Computed values

## triclinic Mn₃OsO₆ [P1, #1], transition: Curie
PBE+U linear response, mean field results
T_C^MFA (linear response): 620 K